Computed values

At the r2SCAN+rVV10 level, trimethylaluminium adsorbed on a full inhibitor layer of bis(dimethylamino)dimethylsilane (bound by SiMe2(NMe2)2 + H* → SiC4H12N* + C2H7N; 2.1 per nm²) on a-SiO2 (4.1 OH/nm²) (1.45 nm² supercell) (remark: not checked against measurements; one patch of a glass that a learned potential made; the slab has a lower form) shows an energy change on adsorption of the intact molecule (negative if bound) of -1.29 eV.
According to r2SCAN+rVV10, bis(tert-butylimido)bis(dimethylamido)molybdenum adsorbed on a full inhibitor layer of pyridine (bound by pyridine → C5H4N* + ½ H2; 4.7 per nm²) on W (110), bare (1.48 nm² supercell) (remark: not checked against measurements) has an energy change on adsorption of the intact molecule (negative if bound) of -0.74 eV.
According to r2SCAN+rVV10, (cyclopentadienyl)tris(dimethylamido)hafnium adsorbed on a full inhibitor layer of butanal (bound by butanal → C4H8O*; 0.9 per nm²) on amorphous Si3N4 film surface with NH2 and NH site densities of 4.3 and 4.3 nm⁻², respectively (1.16 nm² supercell) (remark: not checked against measurements; one patch of a glass that a learned potential made; the slab has a lower form) has an energy change on adsorption of the intact molecule (negative if bound) of -1.18 eV.
According to optB88-vdW//r2SCAN+rVV10, RuO4 adsorbed on a full inhibitor layer of trichloro(propyl)silane (bound by Si(nPr)Cl3 → SiC3H7Cl* + 2 Cl*; 1.3 per nm²), less one molecule per cell, on bare Ru(0001) (1.57 nm² cell) (remark: not checked against measurements) has an energy change on adsorption of the intact molecule (negative if bound) of -4.24 eV.